Simulation summary

ZrSn$_4$S$_7$Se$_3$ (#156), $\mathrm{I_{Se}}$ (site 1 of 3), 1 out of 9
functional: r²SCAN+D3(BJ)
remark: doubtful: the moment doesn't fit the electron count, so bands are partly filled on this k-mesh
net spin moment of the cell: 0.600 μB
largest spin moment on one atom: 0.048 μB

SrNiAl$_2$ (#160)
functional: DFT-PBEsol
elastic constant C13: 27.08 GPa
elastic constant C33: 81.75 GPa
elastic constant C44: 23.06 GPa
Poisson's ratio (Hill average): 0.257
longitudinal speed of sound in a polycrystal: 5.218 km/s
transverse speed of sound in a polycrystal: 2.986 km/s

ZnFePO5 (P-1)
functional: DFT-r2SCAN
computed widest gap near the Fermi level: 1.196 eV
computed gap between filled and empty levels: 1.196 eV

ZrCoGa (P-62m)
functional: DFT-r2SCAN
formation energy: -0.5 eV/atom